DFT results

The band of the Si-O stretch of O bonded to Hf and Si (mixed with the Hf-O stretch of O bonded to Hf and Si; one mode per cell) at the reacting site before the step O-Hf(C5H5)(NMe2)2* → O-HfH(C5H5)(NMe2)* + MeN=CH2 (earlier: HfCp(NMe2)3 binds at O-H and loses NMe2 as HNMe2) on α-cristobalite SiO2(101) with 4.9 single silanols per nm² (1.6 nm² cell) was studied in rev-vdW-DF2, where its mean length of the bonds involved in the stretch equals 1.611 Å.